First-principles data

Task: estimate the r²SCAN result for a Ga atom (with a share of the trapped electrons; neighbours O at 1.96, 1.97, 1.98 and 2.17 Å; nearest metal Ga at 2.52 Å; 1.72 Å from the defect) at an O vacancy (charge 0; the missing O was bonded to 3 Ga; nearest metals Ga at 1.3 Å, Ga at 1.7 Å, Ga at 2.4 Å, Ga at 3.3 Å and Ga at 3.7 Å) in amorphous Ga2O3 (remark: not checked against measurements; a learned potential made the glass; with the core hole its sign may differ).
Answer: initial-state Ga 1s core-level binding energy shift relative to the Ga average in the defect-free film 0.07 eV and Ga 1s BE shift (initial state only, same atom, defective minus pristine) 0.17 eV

Task: estimate the harmonic transition-state theory on r2SCAN+rVV10//rev-vdW-DF2 result for the CoH(PF2)(PF3)2* fragmentation step giving CoH(PF3)2* + PF2* on a CoAl(110) slab with an Al/Co mixed termination (remark: the same calculation in rev-vdW-DF2 missed its lab check on barriers; the program warned about an electronic state; the slab's lower magnetic state isn't used).
Answer: 200 °C forward rate constant, log10(k/s⁻¹) 5.2, 300 °C forward rate constant, log10(k/s⁻¹) 6.6, 400 °C forward rate constant, log10(k/s⁻¹) 7.5 and 300 °C reverse rate constant per site at unit coverages, log10(k/s⁻¹) 7.2

Q: What does r2SCAN-D4/SMD//B3LYP-D4 give for the aqueous reaction HF + Si(OH)(GeH3)(SiH3)2 → SiF(OH)(SiH3)2 + GeH4 (undissociated molecules at 1 mol/L in pure water, no explicit solvent) (remark: checked against only a few measurements; the continuum hydrates HF too weakly)?
A: The ΔG_rxn at 25 °C is -113.0 kJ/mol.

Q: What does RPBE give for atomic O adsorbed on bare cubic TaN(100), distorted (coverage 0.65 per nm²) (remark: the same calculation in r2SCAN+rVV10 missed its lab check; distant slab atoms move, so it may depend on the cell's size; the thin slab distorts; the surface is metastable, as it has a lower form; a bond of the surface opens)?
A: The adsorption energy (negative if bound) is -6.73 eV and the ΔE_ads relative to ½ O2(g) is -3.83 eV.

Task: estimate the HISS result for substitutional Cl at the O site in amorphous InGaZnO4 quenched at 270 K/ps (O site with d(O–Ga) = 1.83 Å, d(O–Zn) = 2.02 Å and d(O–In) = 2.14, 2.21 Å in the defect-free cell, εF at CBM, μ = ½E(Cl2) and ½E(O2)) (remark: a learned potential made the glass; not checked against measurements; one site in one model).
Answer: defect formation energy E^f[X^q] for q = +1 3.63 eV

Q: What does r2SCAN + T-matrix and Boltzmann transport give for the Ta_Hf defect in baddeleyite-type hafnium oxide (q = +1, defect density 1×10²⁰ cm⁻³, without phonon-carrier scattering, orientational average) (remark: this method missed its lab check on dopants that give free carriers; the defect's scattering is probably a little low; the change in the bonds probably reaches beyond the atoms calculated; the host's anharmonic force constants fit less well than usual)?
A: The lattice contribution to thermal conductivity at room temperature including boundary scattering with Lb = 20 nm is 5.31 W/(m·K), the lattice contribution to thermal conductivity at room temperature including boundary scattering with Lb = 100 nm is 8.30 W/(m·K) and the lattice contribution to thermal conductivity at room temperature including boundary scattering with Lb = 1000 nm is 11.5 W/(m·K).

Q: What does PBE0-D3(BJ)//ωB97X-D3(BJ) give for the gas-phase dissociation Co(tmeda) → Co + tmeda (tmeda: tetramethylethylenediamine) (remark: not checked against measurements; a ground state's spin is unsure)?
A: The 0 K bond dissociation energy is 0.97 eV.

Task: estimate the GGA-PBEsol result for the Pt-Tl compound Pt3Tl2 (P63/mmc) (relaxed using the r2SCAN functional).
Answer: specific Sharvin conductance, (0001) plane 0.0779 ×10¹⁵ S/m², specific Sharvin conductance, (10-10) plane 0.0889 ×10¹⁵ S/m², specific Sharvin conductance, (11-20) plane 0.0910 ×10¹⁵ S/m² and specific Sharvin conductance, (10-11) plane 0.0943 ×10¹⁵ S/m²